{"compound": "Cu4ClI3", "space_group": "Cm", "method": "GGA-PBE", "electron band mass [mₑ]": 0.16}
{"compound": "RuIn3", "space_group": "P42/mnm", "system": "+1.5% uniaxial strain along [110]", "method": "GGA-PBE", "remark": "doubtful: the gap is so narrow that the bands may be inverted", "electron band mass [mₑ]": 0.97}
{"compound": "GaAlP2", "space_group": "Cm", "method": "GGA-PBEsol", "remark": "doubtful", "electron band mass [mₑ]": 0.34}
{"compound": "CaZrMoO6", "space_group": "P312", "method": "GGA-PBEsol", "electron band mass [mₑ]": 1.97}
{"compound": "GeSi5N8", "space_group": "I-4", "system": "-1.5% biaxial strain in the (001) plane", "method": "GGA-PBE", "electron band mass [mₑ]": 0.89}
{"compound": "ZnSiO3 (zinc metasilicate)", "space_group": "Cm", "system": "+1% uniaxial strain along [001]", "method": "PBE+D3", "electron band mass [mₑ]": 0.31}
{"compound": "Ga2CS", "space_group": "P3m1", "method": "DFT-LDA", "electron band mass [mₑ]": 0.36}
{"compound": "Cd2Zn3S5", "space_group": "R3m", "system": "-3% biaxial strain in the (11-20) plane, other dimensions held", "method": "WC", "electron band mass [mₑ]": 0.17}
{"compound": "RbKCa2F6", "space_group": "Fm-3m", "system": "+1% uniaxial strain along [001]", "method": "r2SCAN+D4", "electron band mass [mₑ]": 0.54}
{"compound": "gamma-Si3N4", "space_group": "Fd-3m", "system": "-0.75% biaxial strain in the (001) plane", "method": "r²SCAN", "electron band mass [mₑ]": 0.38, "measured": "Si3N4 (amorphous): electron mass = 0.5 m_e (film, approximate value)"}
{"compound": "Sr2OCl2", "space_group": "Cmmm", "method": "GGA-PBE", "electron band mass [mₑ]": 0.52}
{"compound": "CaCdS2O8", "space_group": "Amm2", "system": "+2.4% uniaxial strain along [100]", "method": "GGA-PBEsol", "electron band mass [mₑ]": 0.52}
{"compound": "Te3MoO12", "space_group": "R-3", "system": "+1% biaxial strain in the (0001) plane", "method": "GGA-PBE", "electron band mass [mₑ]": 0.64}
{"compound": "InGa2N3", "space_group": "Cm", "system": "-1% uniaxial strain along [010]", "method": "PW91", "electron band mass [mₑ]": 0.07}
{"compound": "Cs2TeCl3Br3", "space_group": "R3m", "method": "r2SCAN+rVV10", "remark": "doubtful", "electron band mass [mₑ]": 0.51}
{"compound": "Cu2ClBr", "space_group": "P3m1", "system": "-0.8% biaxial strain in the (0001) plane", "method": "GFN1-xTB (tight binding)", "electron band mass [mₑ]": 0.37}
{"compound": "Mg3Zn2S5", "space_group": "Immm", "method": "GGA-PBEsol", "remark": "doubtful", "electron band mass [mₑ]": 0.34}
{"compound": "Rh2O3", "space_group": "R-3c", "system": "+3% biaxial strain in the (0001) plane, other dimensions held", "method": "r2SCAN+D3(BJ)", "electron band mass [mₑ]": 2.16}
{"compound": "Sb3AsSe3", "space_group": "R3m", "system": "+2.4% uniaxial strain along [1-100], other dimensions held", "method": "PBE+D3", "remark": "doubtful", "electron band mass [mₑ]": 1.32}
{"compound": "MgCdTe2", "space_group": "R3m", "system": "+1.5% biaxial strain in the (0001) plane", "method": "GLLB-SC", "electron band mass [mₑ]": 0.14}
{"compound": "Ba3Sn2O7", "space_group": "I4/mmm", "method": "r²SCAN", "electron band mass [mₑ]": 0.37}
{"compound": "PbAl2ZrO6", "space_group": "R32", "method": "TPSS", "electron band mass [mₑ]": 1.32}
{"compound": "HfZr3O8", "space_group": "I-42m", "method": "GGA-PBEsol", "electron band mass [mₑ]": 0.79}
{"compound": "ScAlN2", "space_group": "Pna2_1", "method": "DFT-LDA", "electron band mass [mₑ]": 1.32}
{"compound": "Sn2GeSiO8", "space_group": "C2/m", "method": "DFT-LDA", "electron band mass [mₑ]": 0.25}
{"compound": "W2SSe3", "space_group": "P3m1", "system": "-1% uniaxial strain along [1-100]", "method": "PBE+D3(BJ)", "remark": "doubtful", "electron band mass [mₑ]": 0.46}
{"compound": "HfO2", "space_group": "C2/m", "method": "SCAN", "electron band mass [mₑ]": 2.37}
{"compound": "SrPbTiSnO6", "space_group": "Pmmm", "system": "at 2.5 GPa", "method": "GLLB-SC", "electron band mass [mₑ]": 0.45}
{"compound": "wurtzite aluminum phosphide", "space_group": "P6_3mc", "method": "r2SCAN+D3(BJ)", "electron band mass [mₑ]": 0.32}
{"compound": "Li7TaSe6", "space_group": "R3", "method": "LAK", "remark": "doubtful", "electron band mass [mₑ]": 0.72}
{"compound": "PbCaHf2O6", "space_group": "P4/mmm", "system": "at 6 GPa", "method": "GGA-PBEsol", "electron band mass [mₑ]": 0.62}
{"compound": "InGa2Al2As5", "space_group": "I-4m2", "system": "+1% biaxial strain in the (001) plane", "method": "revPBE", "electron band mass [mₑ]": 0.03}